DFT results

ScZrTc [I4mm] was studied in r2SCAN+rVV10 (remark: the magnetic order is undecided), where its net magnetic moment μ equals 0.11 Bohr magnetons per atom.
Within anisotropic Eliashberg theory in PBEsol, Zr₆ReTe₂ [P6̄2m, No. 189] is found to have a T_c (aniso. Eliashberg) of 6.0 K.
Within strained cells' levels (r2SCAN, without spin-orbit coupling), BeICl [P4₂/nmc, No. 137] (temperature: 300, bands: hse06, carriers: holes, doping: 19) is found to have a deformation potential constant for holes of 2.6 eV.
Within DFT (r2SCAN), Sc₂Rh₂H [P4/mmm, No. 123] is found to have a formation energy per atom of -0.88 eV/atom.